Simulation summary

hydrogen-passivated silicon (001) 2×1 surface with one buried C atom just under the reaction site, reaction GeH4(g) + H* → GeH3* + H2(g) (exchange with a surface group; the molecule's Ge atom gives one of its own H atoms to the leaving group, and takes the surface's) at a surface Si atom, lateral cell area of 2.36 nm² by r2SCAN+rVV10 (remark: not checked against measurements) => activation energy from the adsorbed state 2.09 eV, E_TS relative to separated reactants 1.89 eV, reverse barrier height with respect to the products in their adsorbed state 2.17 eV, effective energy barrier including the desorption step (largest climb from any state to any later state) 2.09 eV
amorphous SiO2 with a surface F coverage of 4.1 nm⁻², etch step (*O)SiF3 + HF(g) + NH3(g) → *OH + NH3(g) + SiF4(g) (HF breaking the last Si-O back bond, with NH3 as the proton's relay; once the site has reacted with 1 HF), initial coordination shell of the reacting Si: 3 F at 1.56, 1.57 and 1.57 Å plus 1 O at 1.61 Å, scissile bond 1.61 Å, supercell area 1.45 nm² by HSE06-D3(BJ)//r2SCAN+rVV10 with a ωB97M-V cluster correction (remark: r2SCAN+rVV10 missed its lab check on barriers; a barrierless path may exist; a higher saddle may lie on the way; a lower adsorbed state, with the proton already passed, may exist; one patch of a glass that a learned potential made; one site of one small amorphous model; the saddle covers only a later part of the step; the surface is metastable, as it has a lower form) => activation energy from the adsorbed state 0.07 eV, overall E_a (max. rise from any state to a later one, incl. desorption) 1.03 eV
otherwise unpassivated Si(001)-(2×1) with Ge in the topmost layer, reaction Ge2H5* → GeH2* + GeH3* (decomposition of an adsorbed fragment; the group's GeH3 moves to a surface Ge atom that is three or more bonds from its site, and its Ge atom bonds to a surface Ge atom that is bonded to its site) at the two atoms of one dimer (Ge-Ge2H5 and Ge-H), lateral cell area of 2.36 nm² by RPBE//r2SCAN+rVV10 (remark: r2SCAN+rVV10 missed its lab check on barriers; a lower path may exist; other bonds change too) => forward activation energy 2.14 eV, backward barrier from an intermediate 2.55 eV
organosilicate glass (SiCOH) with one methyl group to each Si (modelled as Si22C22O33H66), reaction Si-CH3 + HCl → Si-Cl + CH4 of one molecule with one Si-CH3 bond, at the bond with the lowest transition state found by r2SCAN on r2SCAN+rVV10 geometries (remark: barely checked against measurements; the glass is a bond-switching model; probably about 0.2 eV too low, to judge by coupled cluster on molecules) => reaction barrier measured from the molecule's most stable state beside the bond 1.52 eV
α-Al2O3(0001), hydroxylated, 15.3 bridging OH groups/nm², reaction O-H* + SiH2(NHtBu)2 → O-SiH2(NHtBu)* + tBuNH2 (first ligand exchange), lateral cell area of 1.37 nm² by HSE06-D3(BJ)//r2SCAN+rVV10 (remark: r2SCAN+rVV10 missed its lab check on barriers; a higher saddle may lie on the way) => activation energy from the adsorbed state 0.99 eV, E_TS relative to separated reactants -0.22 eV, reverse barrier height with respect to the products in their adsorbed state 1.28 eV, effective energy barrier including the desorption step (largest climb from any state to any later state) 0.99 eV
H-covered Si(001)-2×1, reaction H* + H* → H2(g) (recombinative desorption) at facing atoms of two dimer rows (Si-H and Si-H), 2.36 nm² cell by r2SCAN+rVV10 (remark: this method missed its lab check on barriers) => forward activation energy 2.63 eV, reverse barrier height with respect to the products in their adsorbed state 0.32 eV
amorphous HfO2 with 6.7 OH/nm², reaction C3H9OSi* + H2O → C3H10OSi + OH* at a full inhibitor layer of chlorotrimethylsilane (bound by SiMe3Cl + H* → SiC3H9* + HCl; 2.5 per nm²), slab cell with a surface area of 1.19 nm² by rev-vdW-DF2//r2SCAN+rVV10 (remark: r2SCAN+rVV10 missed its lab check on layers' densities and losses; one patch of a glass that a learned potential made) => activation barrier from the adsorbed state 0.99 eV, E_TS relative to the separated reactants 0.14 eV, final-state energy with products adsorbed, relative to reactants at infinite separation -0.17 eV, reaction energy to the fully separated products, referenced to the separated reactants 0.45 eV, energy required to desorb the gaseous product 0.61 eV
clean (111) facet of Cu, reaction RuCpEt(CO)2 → Ru(C5H5)Et(CO)* + CO* (RuCpEt(CO)2 = dicarbonyl(cyclopentadienyl)(ethyl)ruthenium), slab cell with a surface area of 0.88 nm² by rev-vdW-DF2//r2SCAN+rVV10 (remark: r2SCAN+rVV10 missed its lab check on barriers) => activation barrier from the adsorbed state 0.45 eV, E_TS relative to the separated reactants -0.17 eV
amorphous In2O3, reaction In-O + H2O → In-OH + H-O of one molecule with one In-O bond, at one 2.07 Å bond picked for a low transition state and for a low product, with the attacked In bonded to 5 O, and the leaving O to 3 In at angles of 90° and 143° to the bond by r2SCAN on r2SCAN+rVV10 geometries (remark: barely checked against measurements; a learned potential made the glass; other bonds change too; probably about 0.2 eV too low, to judge by coupled cluster on molecules; the search is unsure in glasses with a metal; includes the molecule's move from another atom, where it may react more easily; the attacked bond doesn't fully break; a higher saddle may lie on the way) => reaction barrier measured from the molecule's most stable state beside the bond 0.10 eV
NH2/NH-terminated β-Si3N4(0001) (6.0 NH2/nm², 6.0 NH/nm²), etch step (*N)2(*NH)SiBr + HF(g) + H2O(g) → (*N)2SiBrF···*NH2 + H2O(g) (HF adding across the Si-N back bond (to *NH), with H2O as the proton's relay), 1.50 nm² slab model by HSE06-D3(BJ)//r2SCAN+rVV10 with a ωB97M-V cluster correction (remark: r2SCAN+rVV10 missed its lab check on barriers) => activation energy from the adsorbed state 1.70 eV, TS energy relative to isolated reactants 0.63 eV
clean (110) facet of Mo, reaction MoO2Cl2 → MoO2Cl2* (between the inhibitors) at a full inhibitor layer of butanal (bound by butanal → C4H7O* + ½ H2; 5.9 per nm²), slab cell with a surface area of 1.54 nm² by rev-vdW-DF2//r2SCAN+rVV10 (remark: not checked against measurements; the adsorbed precursor is ionized, so this holds only at about one per cell; the top may be a constrained point on the way into the layer) => activation barrier from the adsorbed state 1.38 eV
amorphous MoO3 with 4.1 OH/nm² (model of the native oxide on Mo), reaction OH* + H2 → H* + H2O, slab cell with a surface area of 1.46 nm² by ωB97M-V//r2SCAN+rVV10 (remark: r2SCAN+rVV10 missed its lab check on barriers; a higher saddle may lie on the way; a lower path may exist; one patch of a glass that a learned potential made) => activation barrier from the adsorbed state 1.55 eV, E_TS relative to the separated reactants 1.43 eV